DFT results

Hf₂Se₃ (P2₁/m, no. 11); r2SCAN; resistivity times mean free path along worst axis: 346 ×10⁻¹⁶ Ω m²